Calculated properties

AlN(0001) with 75% of the surface Al atoms bearing NH2 and 25% bearing NH3, reaction Ru(acac)2(CO)2 → Ru(acac)2(CO)* + CO (Ru(acac)2(CO)2 = bis(acetylacetonato)dicarbonylruthenium), 1.00 nm² supercell | r2SCAN+rVV10 (remark: the polar slab has an unscreened field) | dTS(Ru–N) of the bond formed in the reaction 3.71 angstrom | dTS(Ru–C) of the bond cleaved in the reaction 3.04 angstrom | lower bound for the imaginary normal-mode frequency of the first-order saddle point 63 cm^-1